DFT results

compound & space group & case & method & remark & result \\
\hline
Al$_5$Mo & R$\bar{3}$c & neutral Mo on the Al site (next to 10 Al and 2 Mo), Mo-rich environment, 48 atoms per supercell & DFT (PBE) & - & energy of formation 0.5 eV \\
TlBiSeTe & R3m & (11-20) surface, 4.3 Å film & DFT (LDA) & - & mean nearest-neighbour (NN) spacing 2.790 angstrom; vertical distance between the film's topmost and bottommost nuclei 2.395 angstrom; shortest interatomic distance d$_{min}$ 2.647 angstrom \\
cubic BZO & - & Sc atom occupying a Zr lattice site, 1-in-8 replacement & optB88-vdW & doubtful & total spin magnetic moment of the cell 0.011 μ_B; largest local spin magnetic moment μ$_{spin}$ 0.001 μ_B \\
WNb$_2$CN$_2$ (0 1 0) surface & Amm2 & thickness t = 7.3 Å & DFT (PBEsol) & - & γ$_{surf}$ 3.2 J m⁻² \\
HgPSe$_3$ & C2/c & 2D sheet, 2 ML & r2SCAN+D3(BJ) & - & electron affinity 4.4 eV \\
TiHfN & Pmn2$_1$ & - & DFT (PBEsol) & - & cell volume per atom 14 A^3/atom \\
Al$_2$NP & P3m1 & - & PW91 & - & calculated E$_{gap}$ (HOMO-LUMO) 0.000 eV \\
Sn$_2$ZrS$_5$Se & P3m1 & - & r2SCAN+D3(BJ) & - & cell parameter a 3.692 angstrom; lattice parameter c 17.89 angstrom \\